First-principles data

alpha-Al$_2$O$_3$ [No. 167], $\mathrm{N_{O}}$-$\mathrm{Si_{Al}}$ associate, charge +1, spin 1/2, about C1 symmetry, nucleus: Al with 5 O at 1.86 to 1.97 Å and 1 N at 1.93 Å, 1.93 Å from the atom with the most spin
functional: PBEsol on HSE06 geometries
quadrupole coupling eQVzz/h of ²⁷Al: -3.19 MHz
net spin on the atom (in its Voronoi cell): 0.001 electrons

wurtzite AlN [P63mc], Be on Al's site next to Li on Al's site, charge -1, spin 1, about C1 symmetry, nucleus: Al with 4 N at 1.87 to 1.91 Å, 4.64 Å from the atom with the most spin
functional: PBEsol on HSE06 geometries
quadrupole coupling eQVzz/h of ²⁷Al: 4.76 MHz
net spin on the atom (in its Voronoi cell): -0.001 electrons